{"compound": "TiRh2Al", "space_group": "No. 139", "method": "r²SCAN", "calculated density [g cm⁻³]": 8.307, "average nearest-neighbour interatomic distance [angstrom]": 2.640, "a-axis length [angstrom]": 4.133, "lattice parameter c [angstrom]": 6.569, "mean Rh-site bond distance (CN = 12) [angstrom]": 2.734}